First-principles data

With DD-PBE0 on HSE06 geometries, we obtain for the Y_Zr-La_Zr associate in monoclinic ZrO2 (charge -1, spin 1/2, about C1 symmetry, nucleus: Zr with 7 O at 2.04 to 2.34 Å, 4.02 Å from the atom with the most spin) (remark: this charge is never the stable one) a quadrupole interaction constant eQV_zz/h for zirconium-91 of 30.1 MHz and a net unpaired spin inside the atomic Voronoi polyhedron of 0.006 electrons.